Task: estimate the HSE06 result for wurtzite AlN with Mg on 12.5% of the cation sites and W on 4.17% of the cation sites (stress-free, one quasi-random Al40Mg6W2N48 cell, single domain) (remark: not checked against measurements).
Answer: e33 1.83 C/m², e31 -0.59 C/m², e15 -0.27 C/m² and e31,eff of a substrate-clamped thin film -1.28 C/m²

Q: What does r2SCAN+rVV10 give for the etch step (*O)3Si(OH) + HF(g) + NH3(g) → (*O)3SiF + H2O(g) + NH3(g) (HF replacing OH, with NH3 as the proton's relay) on amorphous SiO2 with an OH coverage of 4.1 nm⁻² (starting geometry around one Si atom: Si-O bonds of 1.59, 1.61, 1.64 and 1.65 Å, in a cell of 1.45 nm²) (remark: this method missed its lab check on barriers; one patch of a glass that a learned potential made; one site of one small amorphous model; the saddle covers only part of the step; the surface is metastable, as it has a lower form)?
A: The forward activation barrier starting from the adsorbed reactant is 1.04 eV, the energy of the transition state relative to the isolated reactants is -0.78 eV, the barrier for the reverse step, starting from the adsorbed products is 0.86 eV and the overall energy barrier, desorption included (largest energy rise from any state to any later state) is 1.48 eV.

Q: What does r²SCAN give for an In atom (neighbours O at 2.05, 2.13, 2.17, 2.17 and 2.33 Å; nearest metal Ga at 2.99 Å; 4.63 Å from the defect) at an O vacancy holding one H (charge 0; as H on metal; the missing O was bonded to 3 In and 1 Ga; nearest metals Ga at 1.8 Å, In at 2.4 Å, In at 2.5 Å, In at 2.6 Å and Ga at 3.4 Å) in amorphous multicomponent oxide with In, Ga and Zn cations in a mole ratio of 2:1:2 (remark: a learned potential made the glass; it may ionize in a larger cell; this form is never the stable one in HSE06)?
A: The s contribution to the local spin moment in the PAW sphere is 0.006 electrons, the spin-up minus spin-down p occupancy of the atom's PAW sphere is 0.000 electrons and the net spin of d character in the atom's projector augmented-wave sphere is 0.000 electrons.

Q: What does r2SCAN+rVV10//rev-vdW-DF2 give for solid Ga(C6H14NS)2Cl (C6H14NS has SMILES CN(C)CC(C)(C)[S-]) (molecular crystal, space group P212121, 4 formula units per primitive cell, hypothetical packing copied from the In analogue) (remark: the same calculation in rev-vdW-DF2 missed its lab check on differences between like compounds)?
A: The static sublimation energy without vibrational contributions is 130.2 kJ/mol and the enthalpy of sublimation at 298 K, estimated as the static sublimation energy minus 2RT is 125.3 kJ/mol.